First-principles data

| Compound | Case | Method | Remark | Chain tilt angle from the surface normal [°] |
|---|---|---|---|---|
| bare Cu(111) surface | ordered monolayer of the thiol C11H22S (R-SH → RS* + ½ H2, R = undec-10-enyl), Γ = 3.64 molecules nm⁻², 1/cell | rev-vdW-DF2 | this kind of calculation missed its lab check; without the metal adatoms that real thiolates bind; such tilts were far too large | 53 |
| bare Cu<sub>2</sub>O(111) surface | ordered monolayer of the alcohol C18H38O (R-OH → RO* + H*, R = octadecyl, H* on a surface anion), Γ = 3.23 molecules nm⁻², 1/cell | rev-vdW-DF2 | this kind of calculation missed its lab check; such tilts were far too large; a non-stoichiometric surface may be more stable; protons moved, so the layer isn't quite the equation's product; includes a rearrangement of the surface | 53 |
| bare Mo(110) surface | ordered monolayer of the alcohol C18H38O (R-OH → RO* + ½ H2, R = octadecyl), Γ = 3.58 molecules nm⁻², 1/cell | rev-vdW-DF2 | this kind of calculation missed its lab check; such tilts were far too large | 52 |
| bare W(110) surface | ordered monolayer of the amine C8H19N (R-NH2 → RNH2*, R = octyl), Γ = 4.72 molecules nm⁻², 1/cell | rev-vdW-DF2 | this kind of calculation missed its lab check; such tilts were far too large | 33 |